DFT results

compound	symmetry	case	functional	work function φ [eV]
rhombohedral C2 Nb2 V1(01-18)	R-3m	-	r2SCAN	3.7
orthorhombic Ge2 Ni1 Y3(201)	Pnma	spin polarisation off	PBEsol	3.6
Cu4AuAl	C2/m	(11-2) surface	r2SCAN	4.9
orthorhombic In1 Mg4 Ni1(011)	Immm	spin polarisation off	r2SCAN	3.8
tetragonal B3 Fe5(102)	I4/mcm	-	r2SCAN	4.7
orthorhombic Au3 Ga2 Rb1(111)	Pnma	-	r2SCAN	3.4
orthorhombic Gd2 In1 Ni2(010)	Cmmm	-	r2SCAN	3.7
pilsenite (Bi4Te3)	R-3m	(10-17) surface	r²SCAN+D4	4.1
orthorhombic Cu1 O1 Sc3(110)	Cmcm	-	r2SCAN	3.1
tetragonal Ag4 Zr3(110)	I4/mmm	-	r2SCAN	4.2
monoclinic C3 Ti2 V2(001)	C2/m	-	r2SCAN	3.6
tetragonal Ir2 Nb1(116)	I41/amd	-	r2SCAN	5.0